DFT results

Calculations on a C atom (bonded to H, O and 2 C) of intact adsorbed iPrOH on clean surface of InGaZnO$_{4}$ in the amorphous phase (coverage 0.86 per nm²) with r²SCAN+rVV10 (remark: one small patch, and a learned potential made the glass) yield an interatomic distance between bonded C and H atoms of 1.09 Å, an interatomic distance between bonded C and O atoms of 1.46 Å, an internuclear distance of the carbon-carbon bond of 1.51 Å and a z coordinate relative to the highest non-hydrogen atom of the slab without adsorbate of 1.4 Å.